Calculated properties

Pd$_3$Cu (I4/mmm, #139); r2SCAN meta-GGA (remark: doubtful); electronic DOS in a window of about ±0.4 eV centered on the Fermi energy 0.969 states/eV per atom
Ta2Nb2SSe7 (Cm); DFT (PBEsol); electronic DOS in a window of about ±0.4 eV centered on the Fermi energy 0.492 states/eV per atom
VFe (R-3m); rSCAN (remark: doubtful); electronic DOS in a window of about ±0.4 eV centered on the Fermi energy 0.825 states/eV per atom; DOS spin polarization near E$_F$ 23.08 %; maximum spin magnetic moment on a single atom 2.386 μB; vs expt.: VFe (Pm-3m): ordered moment = 0.9 μB (for Fe, ordered alloy, sublattice average, slight atomic disorder, neutron diffraction)
Pb4SnGe (P4/mmm); DFT (PBEsol); electronic DOS in a window of about ±0.4 eV centered on the Fermi energy 0.436 states/eV per atom
Ta$_5$VC$_6$ (P$\bar{3}$m1, #164), point defect W$_\text{Ta}$ (site 3 of 3), dopant: W, 20%; DFT-LDA; electronic DOS in a window of about ±0.4 eV centered on the Fermi energy 0.379 states/eV per atom
NbSn2S6 (P-3m1), In substituting for Sn, 25% In; DFT (PBE); electronic DOS in a window of about ±0.4 eV centered on the Fermi energy 0.375 states/eV per atom
TiIrSi$_2$ (Pmc2$_1$, #26), neutral point defect V$_\text{Si}$ (next to 4 Ir, 2 Si and 3 Ti), 32 atoms/cell; r2SCAN meta-GGA; electronic DOS in a window of about ±0.4 eV centered on the Fermi energy 0.546 states/eV per atom
CoAl$_3$ (Pm$\bar{3}$m, #221), point defect Pb$_\text{Al}$, 1 out of 24; revPBE; electronic DOS in a window of about ±0.4 eV centered on the Fermi energy 0.454 states/eV per atom